{"formula": "B4H10", "sg": "P21/c", "xc": "r²SCAN+rVV10", "effective mass of holes in the b direction [m0]": 3.0, "hole mass 4° off the c-axis [m0]": 6.8, "hole effective mass at 4° from the normal to the bc plane [m0]": 9.5}